Simulation summary

We ran r²SCAN molecular dynamics on the silicon recoil atom in silicon (Si) (Fd-3m) (PKA coordinated by 4 Si, 144-atom supercell, 0 K, recoil direction [0.29 0 -1], 44° from the direction to a bonded neighbor, impact parameter 1.4 Å with the Si atom 4.3 Å ahead) and found that its peak kinetic energy of the most energetic secondary recoil for a primary recoil of 22.6 eV is 5.9 eV and its peak kinetic energy of the most energetic secondary recoil for a primary recoil of 24.8 eV is 6.7 eV.
When ring-C6 adsorbed on Mo(110) (ring-C6: a ring of bare carbon atoms) is calculated with optB88-vdW//rev-vdW-DF2 (remark: the same calculation in rev-vdW-DF2 missed its lab check), the E_f (vs. CH4(g), H2(g)) is 8.06 eV.
We ran r²SCAN ΔSCF on r²SCAN+rVV10 geometries on a surface O atom (bonded to H and Si, and to Zr of the adsorbate; donating an H bond to O; 0.1 Å above the adsorbate-free surface's top heavy atom; one of 2 alike) beside intact adsorbed ZrCl4 on α-quartz SiO2(0001) with a geminal silanol density of 9.7 nm⁻² (at a coverage of 0.70/nm²) (remark: its lab check passed, but had no case like this) and found that its O 1s XPS binding energy referred to the vacuum level of the surface before adsorption and calibrated to a single measured peak is 538.91 eV, its O 1s BE shift from the substrate signal is 0.90 eV, its initial-state component of the O 1s binding energy shift with respect to the substrate line is 0.84 eV and its final-state component of the O 1s CLS (referenced to the substrate line) is 0.06 eV.
When *CH3CHCH → *CH3CHC + *H over Co(0001) is calculated with harmonic transition-state theory on optB88-vdW//rev-vdW-DF2 (remark: the same calculation in rev-vdW-DF2 missed its lab check on barriers), the log10 k_fwd (s⁻¹) at 200 °C is 11.1, the log10 k_fwd (s⁻¹) at 300 °C is 11.4, the log10 k_fwd (s⁻¹) at 400 °C is 11.7 and the log10 of the reverse reaction rate per site in s⁻¹ at unit coverages and 300 °C is 8.3.
When a Co_In center in indium gallium zinc oxide (ZnInGaO4) (R3m) (ordered host, 1×10²⁰ defects per cm³ in charge state 0) is calculated with HSE06 (partly with r²SCAN force constants) + T-matrix and Boltzmann transport (remark: the same calculation in r2SCAN missed its lab check; the real, disordered material conducts heat much less well), the mean phonon relaxation rate due to defect scattering at 0.5 THz is 0.0081 ns⁻¹, the mean phonon relaxation rate due to defect scattering at 1 THz is 0.13 ns⁻¹, the mean phonon relaxation rate due to defect scattering at 1.5 THz is 0.65 ns⁻¹, the mean phonon relaxation rate due to defect scattering at 2 THz is 1.8 ns⁻¹, the mean phonon relaxation rate due to defect scattering at 3 THz is 32 ns⁻¹ and the mean phonon relaxation rate due to defect scattering at 4 THz is 30 ns⁻¹.
We ran r²SCAN+rVV10 on Bi(NMe2)3 adsorbed on bare Cu(111) (intact molecule, surface coverage 0.67 nm^-2) (remark: partly dissociated, with a bond stretched by over 18%; at best metastable, as a reacted form is lower in r2SCAN+rVV10) and found that its energy cost of deforming the surface to its adsorbed geometry is 0.26 eV, its adsorbate contribution to the deformation energy is 2.60 eV, its interaction energy of the strained adsorbate and surface in the distortion/interaction analysis is -5.31 eV and its adsorption energy contribution from nonlocal vdW correlation is -1.00 eV.
We ran harmonic transition-state theory on RPBE//rev-vdW-DF2 on the reaction RhCl2* + H* → RhCl* + HCl* on Rh(111) (remark: only an estimate, as no saddle converged) and found that its log₁₀(k1/s⁻¹), forward step, per site with θ = 1 for each adsorbed reactant, T = 200 °C is -0.8, its log₁₀(k1/s⁻¹), forward step, per site with θ = 1 for each adsorbed reactant, T = 300 °C is 2.1, its log₁₀(k1/s⁻¹), forward step, per site with θ = 1 for each adsorbed reactant, T = 400 °C is 4.1 and its log10 of the reverse reaction rate per site in s⁻¹ at unit coverages and 300 °C is 13.1.
We ran LC-ωPBE-D3(BJ)/SMD//B3LYP-D4 with no outer waters on the aqueous conversion of [Zr(C3H3O4)(OH)(H2O)5]²⁺ (dodecahedral, singlet, ligand bound by 2 carboxyl O, protonated at carboxyl O) to [Zr(C3H3O4)(OH)(H2O)5]²⁺ (capped octahedral, singlet, ligand bound by 1 carboxyl O, protonated at carboxyl O) (ligand, in any protonation state: malonate) (remark: not checked against measurements) and found that its standard-state Gibbs free energy change (25 °C) is 4.4 kJ mol⁻¹.
When As on S's site in free-standing monolayer 1T-ZrS2 is calculated with r²SCAN+rVV10 (remark: one charge is never the lowest in HSE06 (negative U); such values missed their lab check), the ε(+1/0) − Ev is 0.63 eV, the donor ionization energy (+1/0) is 0.90 eV, the (+1/0) charge transition level relative to the vacuum level is -6.17 eV, the acceptor ionization energy (0/-1) is 0.59 eV, the Ec − ε(0/-1) is 0.95 eV and the (0/-1) charge transition level relative to the vacuum level is -6.21 eV.
When an N atom (bonded to 2 C and Hf, and to Ir of the surface; one of 3 alike) of intact adsorbed HfCp(NMe2)3 on bare Ir(111) surface (at a coverage of 0.98/nm²) is calculated with r²SCAN ΔSCF on r²SCAN+rVV10 geometries (remark: its lab check passed, but had no case like this), the N 1s core-level binding energy (CLBE, Fermi-level reference, aligned to one measured peak) is 398.87 eV.
When the aqueous-phase hydrolysis of the Si-N linkage by water in the Si(NH2)3-NHSi(CH3)3 cluster representing SiCN (microsolvated by 3 additional waters, in pure water, associative channel) is calculated with ωB97M-V/SMD//B3LYP-D4 (remark: this method missed its lab check; ωB97M-V's Si-N barriers are far below those from measured etch rates), the gas-phase electronic term ΔE‡_gas of the Gibbs energy of activation at 25 °C is 38.7 kJ mol⁻¹, the continuum solvation contribution to the Gibbs energy of activation at 25 °C is -17.3 kJ mol⁻¹, the ΔZPVE term in ΔG‡ (25 °C) is 10.1 kJ mol⁻¹, the ΔH_therm contribution to ΔG‡(25 °C) is -2.6 kJ mol⁻¹ and the entropic barrier −TΔS‡ at 25 °C is 49.5 kJ mol⁻¹.
When the reaction Ti(N(CH3)2)3(Cp)* → Ti(N(CH3)2)2(Cp)* + N(CH3)2* on Al-terminated γ-TiAl(110) is calculated with RPBE//rev-vdW-DF2 (remark: may include the slab's own magnetism; the reactant is unbound in this method, so this means little), the activation energy from the adsorbed reactant is 0.90 eV.
When gaseous HfCl4(py) (name: tetrachloro(pyridine)hafnium) is calculated with PBE0-D3(BJ)//ωB97X-D3(BJ) (remark: not checked against measurements), the VIE is 9.97 eV, the adiabatic IE is 9.32 eV, the vertical first electron affinity is 1.02 eV, the adiabatic electron affinity (AEA) is 1.54 eV and the vertical electron detachment energy of the anion is 2.24 eV.
We ran detailed balance with unit sticking on rev-vdW-DF2 on Al/Ni-terminated NiAl(110) with adsorbed AlHI2 (remark: this method missed its lab check on binding energies) and found that its log10(k_des/s⁻¹) at 200 °C is -5.1, its log10(k_des/s⁻¹) at 300 °C is -1.3 and its log10(k_des/s⁻¹) at 400 °C is 1.4.
When the gas-phase oxidative addition RhCl(PF3) + SiH4 → RhH(SiH3)Cl(PF3) is calculated with PW6B95-D3(BJ) on a saddle from the learned potential OrbMol-v2 (remark: not checked against measurements; DFT didn't confirm this saddle), the TS electronic energy relative to the isolated reactants (singlet surface, step 2 of 2) is -71.2 kJ mol⁻¹.
When the reaction N-H* + Hf(OtBu)4 → N-Hf(OtBu)3* + tBuOH (Hf(OtBu)4 = tetrakis(tert-butoxo)hafnium) on amorphous Si3N4 with 4.3×10¹⁴ cm⁻² NH2 and 4.3×10¹⁴ cm⁻² NH (supercell area 2.33 nm², p_gas = 10 Pa) is calculated with transition-state theory on ωB97M-V//r²SCAN+rVV10 (remark: r2SCAN+rVV10 missed its lab check on sticking probabilities; its edge-sharing tetrahedra may be unusually reactive; one patch of a glass that a learned potential made; the slab has a lower form), the Arrhenius activation energy of the reaction from the adsorbed state at 250 °C is 0.52 eV, the log10 of the surface reaction rate constant relative to the adsorbed state, k in s⁻¹, T = 250 °C is 8.2, the log10(k_−1/s⁻¹) for the reverse step at 250 °C is 8.7 and the base-10 logarithm of the reactive sticking coefficient, 250 °C is -0.6.
We ran HSE06-D3(BJ) on the band of the symmetric N-H stretch of weakly hydrogen-bonded NH2 bonded to Al (6 modes per cell) at the reacting site before the step N-H* + HfCl4 → N-HfCl3* + HCl on (NH2 + H)/AlN(10-10) at full coverage (one NH2 atop each surface Al, one H atop each surface N) (cell area 0.9 nm²) and found that its mean internuclear distance r of the bonds taking part in the stretch is 1.013 Å.
When the coincidence interface of RuAl(110) with Al-terminated α-Al2O3(0001) (8:5 heterointerface supercell, azimuthal angle 0°, misfit strain of 2.3% and 0.3% accommodated in Al2O3) is calculated with RPBE (remark: not checked against measurements; an idealized interface; a lower structure may exist; the conductor's atoms have changed the termination; the interface was relaxed in a higher electronic state; its electronic or magnetic state is unsure), the W_sep for cleavage within the RuAl, interfacial RuAl layer left on the interface is 3.67 J m⁻².
When an In atom (bonded to 5 O; 3.13 Å from the defect) at interstitial H (charge +1; as a hydroxyl; nearest metals In at 2.4 Å, In at 2.6 Å, In at 2.7 Å, Zn at 2.7 Å and In at 3.1 Å) in amorphous In-Ga-Zn-O (In:Ga:Zn = 4:1:1) is calculated with HSE06 on r²SCAN geometries (remark: such values missed their lab check, which had only other elements; a learned potential made the glass), the ¹¹⁵In C_Q is 329 MHz.
We ran r²SCAN on an O atom (bonded to 2 In, 1 Ga and 1 Zn; 3.63 Å from the defect) at interstitial H (charge -1; as a hydroxyl; nearest metals Zn at 2.1 Å, Zn at 2.3 Å, Ga at 2.3 Å, In at 2.7 Å and In at 3.0 Å) in amorphous In-Ga-Zn-O (In:Ga:Zn = 2:1:1) (remark: such values missed their lab check; a learned potential made the glass; it may ionize in a larger cell; metals trap two of the electrons, and in HSE06 such forms are almost never as stable as charge +1) and found that its ¹⁷O quadrupolar coupling constant C_Q is -2.37 MHz and its quadrupolar asymmetry is 0.79.
We ran RPBE-D3//r²SCAN+rVV10 on SiMeCl3 adsorbed on fluorinated monoclinic HfO2(-111), with 18.3 F per nm² (intact molecule, surface coverage 0.76 nm^-2) (remark: not checked against measurements; the surface is metastable, as it has a lower form) and found that its adsorption energy (negative if bound) is -0.41 eV.
We ran one-shot HSE06 on r²SCAN+rVV10 orbitals and geometries on a freestanding (01-12)-oriented α-Ga2O3 (corundum structure, R-3c) film 4 cation layers thick (indexed with a = 5.0 Å, b = 5.0 Å, c = 13.4 Å, no adsorbates) (remark: not checked against measurements; the k-mesh can miss a band edge) and found that its mean electron affinity χ of the two faces, referenced to the bulk conduction band minimum is 3.40 eV.
We ran RPBE//r²SCAN+rVV10 on the reaction NH3(g) + CH3* → NH2* + CH4(g) (exchange with a surface group; the molecule's H atom bonds to the surface group's C atom, and the rest of the molecule stays on the surface) at a surface In atom on H-precovered InN(0001), reaction site excepted (H-covered to 0.75 monolayer, next to an H-covered In, 1.30 nm² periodic surface cell) (remark: not checked against measurements) and found that its pre-reaction adsorption energy, negative when bound is -0.92 eV, its E(separated products) − E(separated reactants) is -0.65 eV, its energy of the adsorbed products relative to the separated reactants, before desorption is -0.52 eV and its E_des of the gaseous product is -0.13 eV.
When Mg on B's site in BN (F-43m) (charge +1, 2 unpaired electrons, no free-carrier scattering) is calculated with HSE06 (partly with r²SCAN force constants) + T-matrix and Boltzmann transport (remark: the same calculation in r2SCAN missed its lab check on dopants that give free carriers; the defect's scattering is probably a little low; leaves out scattering by the defect's spin or reorientation; rough, as its spin state depends on the k-points), the lattice thermal conductivity (LTC) with 1 × 10^17 defects/cm^3 at T = 300 K is 901 W/mK, the lattice thermal conductivity at 300 K for a defect concentration of 1 × 10¹⁸ cm⁻³ is 870 W/mK, the phononic thermal conductivity at 300 K with 1 × 10¹⁹ defects per cubic centimetre is 710 W/mK, the phononic thermal conductivity at 300 K with 1 × 10²⁰ defects per cubic centimeter is 378 W/mK and the lattice thermal conductivity at 300 K for a defect concentration of 1 × 10²¹ cm⁻³ is 132 W/mK.
When the gas-phase dissociative electron attachment e⁻ + SiMe(CF3) → SiMe⁻ + CF3 is calculated with CCSD(T)//ωB97X-D3(BJ) (remark: not checked against measurements), the thermochemical threshold at 0 K is 2.32 eV.
We ran ωB97M-V//ωB97X-D3(BJ) on the gas-phase reaction NH3 + cyclo[CH2SiH2CH2SiH2] → CH3SiH2CH2SiH2NH2 (second reactant: a molecular model of a carbosilane ring of two Si; surface modeled: a low-k organosilicate) and found that its Eckart tunneling correction factor for the highest transition state at 100 °C is 1.1, its Eckart tunneling correction factor for the highest transition state at 200 °C is 1.1, its Eckart tunneling correction factor for the highest transition state at 300 °C is 1 and its Eckart tunneling correction factor for the highest transition state at 400 °C is 1.
We ran r²SCAN on cleavage on the (100) plane of TiO2 (P42/mnm) (rutile-type structure, cut between atomic planes 0.50 Å apart, with O outermost on both sides) and found that its unrelaxed E_sep (opening δ = 0.15 Å) is 0.127 J m⁻², its unrelaxed E_sep (opening δ = 0.3 Å) is 0.429 J m⁻², its unrelaxed E_sep (opening δ = 0.45 Å) is 0.814 J m⁻², its unrelaxed E_sep (opening δ = 0.51 Å) is 0.976 J m⁻², its unrelaxed E_sep (opening δ = 0.6 Å) is 1.220 J m⁻² and its unrelaxed E_sep (opening δ = 0.8 Å) is 1.731 J m⁻².
We ran harmonic transition-state theory on rev-vdW-DF2 on the reaction Ti(CH3C(CH3)O)* → Ti* + CH3C(CH3)O* on Si-terminated C54-TiSi2(111) (remark: this method missed its lab check on barriers; the barrier may be too low, as DFT didn't follow the whole path) and found that its log10 k_fwd (s⁻¹) at 200 °C is -3.5, its log10 k_fwd (s⁻¹) at 300 °C is -0.8, its log10 k_fwd (s⁻¹) at 400 °C is 1.2 and its log10 of the reverse reaction rate per site in s⁻¹ at unit coverages and 300 °C is 7.2.
When polar orthorhombic (Pca21) HfO2 with Ce on 6.25% of the cation sites ((001) film at +2% biaxial strain, one quasi-random Hf30Ce2O64 cell, uniform polarization reversal with oxygen crossing the cation planes, through Pbcm) is calculated with r²SCAN (remark: the same calculation in r2SCAN+rVV10 missed its lab check; real films switch at far lower fields), the homogeneous-switching coercive field from the path's steepest slope, forward is 17.3 MV/cm and the ideal coercive field from the steepest point of the switching energy profile, backward is 17.3 MV/cm.
When the aqueous cleavage of the Sn-O bond of Sn(OH)3-OSi(OH)3 (a cluster model of a silicate of Sn) by OH⁻ (3 further explicit waters, etchant at 1 mol/L, hydrolysis) is calculated with ωB97M-V/SMD//B3LYP-D4 (remark: this method missed its lab check; no saddle was found, so a constrained structure stands in for it; includes the metal's uptake of water; the metal may hold too few waters; forms with a further bridge, which can be much lower, were left out), the relative Gibbs free energy of the Sn–O cleavage TS at 25 °C (separated reactants = 0) is -64.7 kJ mol⁻¹.
When the wet-etch step in which HF in water breaks the Sc-O bond of the Sc2O3 cluster model Sc(OH)F(H2O)-OSc(OH)2(H2O) (3 additional explicit water molecules, 1 M etchant, alternative to the lowest pathway found, incoming group binds to the metal first) is calculated with PBE0-D3(BJ)/SMD//B3LYP-D4 (remark: this method missed its lab check; the metal has fewer neighbors than in many solids, so may react far more easily than its film; the metal may hold too few waters; ωB97M-V's barriers on metals are below measured ones; forms with a further bridge, which can be much lower, were left out), the effective activation Gibbs energy at 25 °C (maximum rise above the lowest preceding minimum, reactants included) is 49.2 kJ mol⁻¹.
We ran LAK + Boltzmann transport with a constant mean free path on BaNi2Ge2 (I4/mmm) (r2SCAN lattice parameters and atomic positions) (remark: the same calculation in r2SCAN missed its lab check; so anisotropic that a polycrystal's value can lie far from the mean) and found that its apparent carrier conc. n_Hall at 295 K (from magnitude of avg. RH) is 4.72 ×10²² cm⁻³ and its Hall mobility per nanometre of carrier mean free path (T = 295 K) is 0.973 cm² V⁻¹ s⁻¹.